Calculated properties

low-density amorphous InGaZnO4 (5.24 g/cm³), O atom (bonded to 1 In and 2 Ga; 3.89 Å from the defect) at an O vacancy (charge 0; the missing O was bonded to 2 In and 1 Zn; nearest metals In at 1.8 Å, Zn at 2.1 Å, In at 2.5 Å, Ga at 3.1 Å and Ga at 3.6 Å) by LAK on r2SCAN geometries (remark: such values missed their lab check; a learned potential made the glass; the sign means little, as η is near 1) → ¹⁷O quadrupole coupling constant (C_Q) -5.07 MHz